formula; case; method; remark; thermochemical threshold at 0 K [eV]
the gas-phase dissociative electron attachment e⁻ + CF2I2 → CFI2 + F⁻; -; ωB97M-V//ωB97X-D3(BJ); not checked against measurements; 1.45
electron-induced cleavage of a free MoCl3(NH2) molecule into neutral MoCl3, the NH2⁺ fragment ion and 2 outgoing electrons; -; ωB97M-V//ωB97X-D3(BJ); not checked against measurements; 14.12
the gas-phase dissociative electron attachment e⁻ + iPr-fmd → (CH3)2CHNCH⁻ + NiPr; parent molecule: the neutral radical of the N,N'-diisopropylformamidinato ligand; PBE0-D3(BJ)//ωB97X-D3(BJ); not checked against measurements; 3.18
the gas-phase dissociative electron attachment e⁻ + SbOF3 → SbF3 + O⁻; -; r2SCAN-D4//ωB97X-D3(BJ); not checked against measurements; 0.52
gas-phase dissociative ionization e⁻ + Zr(MeCp)2Me → Zr(MeCp)Me + MeCp⁺ + 2 e⁻; -; r2SCAN-D4//ωB97X-D3(BJ); "not checked against measurements; a ground state's spin is unsure"; 12.25
the gas-phase dissociative electron attachment e⁻ + BH2(OtBu) → BH2 + OtBu⁻; -; ωB97M-V//ωB97X-D3(BJ); not checked against measurements; 4.28
gas-phase dissociative electron attachment e⁻ + ZnEt(NHtBu) → Zn(NHtBu)⁻ + C2H5; -; B2GP-PLYP-D3(BJ)//ωB97X-D3(BJ); not checked against measurements; 1.69
the gas-phase dissociative ionization e⁻ + ClF3 → ClF2⁺ + F + 2 e⁻; -; ωB97M-V//ωB97X-D3(BJ); not checked against measurements; 12.70
dissociative electron attachment to gas-phase VOBr2 yielding Br⁻ and VOBr; -; ωB97M-V//ωB97X-D3(BJ); "not checked against measurements; unsure, as CCSD(T) disagrees"; -0.10
gas-phase dissociative ionization e⁻ + nPr → C3H6 + H⁺ + 2 e⁻; parent molecule: propyl radical; B2GP-PLYP-D3(BJ)//ωB97X-D3(BJ); not checked against measurements; 14.95
gas-phase ion-pair formation e⁻ + SiH2(OMe)2 → SiH2(OMe)⁺ + OCH3⁻ + e⁻; -; B2GP-PLYP-D3(BJ)//ωB97X-D3(BJ); not checked against measurements; 10.45
the gas-phase dissociative ionization e⁻ + GaH3(CO) → GaH2(CO) + H⁺ + 2 e⁻; -; B2GP-PLYP-D3(BJ)//ωB97X-D3(BJ); not checked against measurements; 16.73
gas-phase dissociative electron attachment e⁻ + MeOH → OCH3 + H⁻; parent molecule: methanol; B2GP-PLYP-D3(BJ)//ωB97X-D3(BJ); not checked against measurements; 3.82
reaction SiO2(g) + e⁻ → SiO⁺(g) + O(g) + 2e⁻; -; r2SCAN-D4//ωB97X-D3(BJ); not checked against measurements; 15.91
gas-phase ion-pair formation e⁻ + SnH3Me → SnH2Me⁺ + H⁻ + e⁻; -; ωB97M-V//ωB97X-D3(BJ); not checked against measurements; 9.54
gas-phase dissociative ionization e⁻ + Ir(MeCp)(C2H4) → Ir(MeCp)⁺ + C2H4 + 2 e⁻; -; B2GP-PLYP-D3(BJ)//ωB97X-D3(BJ); not checked against measurements; 9.38